Calculated properties

r2SCAN on HSE06 geometries run on beta-Ga2O3 (C2/m), Li on Ga's site next to a vacancy of O, charge -1, spin 1/2, on the O site with 3 Ga at a mean 1.91 Å and the Ga site with 6 O at a mean 2.00 Å, about C1 symmetry, nucleus: O with 3 Ga at 1.85 to 1.91 Å, 3.45 Å from the atom with the most spin (remark: this charge is never the stable one; in a test radical the isotropic part was over 25% off the all-electron value) finished: ¹⁷O isotropic hyperfine coupling constant = -14.4 MHz, anisotropic ¹⁷O hyperfine coupling constant b (A∥ = a + 2b) = -2.45 MHz
DD-PBE0 on HSE06 geometries run on GaN, In–Mg complex (InGa–MgGa), charge 0, spin 1/2, about C1 symmetry, nucleus: N with 2 Ga at 1.89 Å, 1 Mg at 2.03 Å and 1 In at 2.07 Å, 3.24 Å from the atom with the most spin (remark: may not be the lowest state of this charge; the cell is far too small for this state; sensitive to the k-mesh) finished: isotropic ¹⁴N hfcc = 0.81 MHz, nitrogen-14 anisotropic hyperfine parameter (A∥ − a)/2 = 2.02 MHz, e²Qq/h (¹⁴N) = -1.88 MHz, local spin population from Voronoi analysis = 0.038 electrons
HSE06+rVV10 on r2SCAN+rVV10 geometries run on one Sr atom on free-standing monolayer 1H-MoS2 with a 21.8° tilt boundary of pentagons and heptagons, with S-S bonds (remark: not checked against measurements) finished: ΔE‡ for passage through the sheet, relative to the landing site = 4.44 eV
HSE06 ΔSCF on r2SCAN+rVV10 geometries run on hydroxyl-covered monoclinic ZrO2(-111) with a bridging OH density of 4.5 × 10¹⁴ cm⁻², C atom (bonded to 2 H and 2 C; one of 2 alike) of intact adsorbed BuSH, surface coverage 0.75 nm⁻² (remark: its lab check passed, but had no case like this; at best metastable, as a reacted form is lower; a bond of the surface opens) finished: C 1s BE (vs. E_vac of the adsorbate-free surface, one-point calibration to experiment) = 289.68 eV
DD-PBE0 on HSE06 geometries run on AlN, Ca–Li complex (CaAl–LiAl), charge 0, spin 1/2, about C1 symmetry, nucleus: N with 1 N at 1.39 Å, 2 Al at 1.99 to 2.01 Å, 1 Li at 2.04 Å and 1 Ca at 2.48 Å, with the most spin finished: isotropic ¹⁴N hfcc = 16.8 MHz, nitrogen-14 anisotropic hyperfine parameter (A∥ − a)/2 = 21.5 MHz, local spin population from Voronoi analysis = 0.406 electrons
PBEsol ΔSCF on r2SCAN+rVV10 geometries run on fluorinated monoclinic HfO2(-111) surface (18.3 F/nm²), surface Hf atom (bonded to 5 F and 2 O, and to O of the adsorbate; 1.2 Å below the adsorbate-free surface's top heavy atom) beside adsorbed atomic O, surface coverage 0.76 nm⁻² (remark: its lab check passed, but had no case like this; the surface is metastable, as it has a lower form; a bond of the surface opens; less sure for a transition metal in a compound) finished: Hf 4f7/2 core-level shift with respect to the substrate line = 1.46 eV
DFT-r2SCAN run on amorphous indium-gallium oxide (1:2 In:Ga), O atom (bonded to 3 In and 1 Ga; 2.93 Å from the defect) at an O vacancy (charge +2; the missing O was bonded to 2 In and 1 Ga; nearest metals Ga at 2.0 Å, In at 2.1 Å, In at 2.5 Å, In at 3.0 Å and In at 3.2 Å) (remark: such values missed their lab check; a learned potential made the glass) finished: ¹⁷O quadrupolar coupling constant C_Q = 2.98 MHz, quadrupolar asymmetry = 0.09
optB88-vdW//rev-vdW-DF2 run on Ir(CH3C(O)CHC(CH2)O)(CO)2 on Ir(100) (remark: the same calculation in rev-vdW-DF2 missed its lab check) finished: reaction energy to form it from solid iridium and gaseous CH4, H2O and H2 = 5.80 eV
optB88-vdW on rev-vdW-DF2 geometries run on clean RuO2(110) surface, ordered monolayer of the thiol C6H6S (R-SH → RS* + H*, R = phenyl, H* on a surface anion), coverage 3.4 molecules nm⁻², 2 per surface cell (remark: not checked against measurements; r2SCAN+rVV10's magnetism here may be an artefact; without spin, though the layer may be magnetic) finished: energy of reaction per attached molecule starting from the unfunctionalised substrate and the gas (negative if downhill) = -2.42 eV
DFT-HSE06 run on P_Si–H complex near the Si(001)/Si4O5N2 interface, located in Si, interface 1 at a distance of 7.7 Å (remark: one site in one model; shallow levels aren't counted; its depth differs with its charge) finished: most stable defect charge state with the Fermi energy at the top of the silicon valence band = 2 e, q(E_F = E_C), Si = 0.00 e
RPBE//r2SCAN+rVV10 run on anatase TiO2(101) covered with 10.3 F per nm², reaction Ti* + 4 F* + 4 HCOOH(g) → Ti vacancy + Ti(HCOO)4(g) + 4 HF(g) at a top Ti atom (originally bonded to 4 O and 2 F), 1.16 nm² surface cell (remark: r2SCAN+rVV10 missed its lab check on which materials etch) finished: overall reaction energy, normalized per atom removed = 3.77 eV
binary-encounter-Bethe (BEB) theory on G0W0 levels//ωB97X-D3(BJ) run on gaseous CCl4, name: carbon tetrachloride (remark: not checked against measurements) finished: electron energy at the peak of the ionisation cross section = 70 eV
DD-r2SCAN + one-dimensional multiphonon theory with HSE06 coupling run on diamond-cubic Ge (Fd-3m), Si on Ge's site next to a vacancy of Ge, net spin 2 μB at charge -2 and 1 μB at charge -3 (remark: the spin is unsure; the pair isn't bound at some charges; depends on the cell's size; from an extrapolated curve; other routes probably dominate; such values missed their lab check badly, and real capture can be far faster) finished: electron capture cross-section σ_n at 300 K via direct multiphonon emission, defect charge q = -2 before capture = 4.5e-17 cm²
DFT-r2SCAN run on amorphous Ga-Zn oxide (Ga:Zn = 1:1), Ga atom (bonded to 4 O at 1.83 to 1.86 Å), defect-free, quenched sample 8 (remark: such values missed their lab check; a learned potential made the glass) finished: ⁷¹Ga QCC (C_Q) = 5.9 MHz, quadrupolar asymmetry = 0.27
r2SCAN ΔSCF run on amorphous indium-zinc oxide (1:5 In:Zn), O atom (neighbours Zn at 1.96 Å (which has 4 O), Zn at 1.97 Å (4 O), Zn at 2.02 Å (4 O), In at 2.15 Å (3 O); 3.09 Å from the defect) at an O vacancy holding one H (charge -1; as H on metal; the missing O was bonded to 2 In and 2 Zn; nearest metals Zn at 1.8 Å, Zn at 2.0 Å, In at 2.3 Å, In at 2.7 Å and Zn at 3.4 Å) (remark: not checked against measurements; a learned potential made the glass; it may ionize in a larger cell; metals trap two of the electrons, and in HSE06 such forms are almost never as stable as charge +1; without the cell's charged background, about 0.2 eV higher per unit of positive charge) finished: oxygen 1s core-level binding energy minus its mean value in the film without defects = -0.31 eV
DFT-HSE06 run on alpha-Al2O3 (No. 167), Na-for-Al substitution (NaAl), charge 0, spin 1, about C1 symmetry, nucleus: O with 4 Al at 1.84 to 2.05 Å, 2.77 Å from the atom with the most spin finished: ¹⁷O A-tensor eigenvalue of smallest magnitude = -0.36 MHz, oxygen-17 hyperfine interaction tensor eigenvalue with the middle absolute value = 0.53 MHz, principal component of A(¹⁷O) with the largest absolute value = -5.15 MHz, core-polarization contribution to the ¹⁷O isotropic hyperfine coupling constant = 1.58 MHz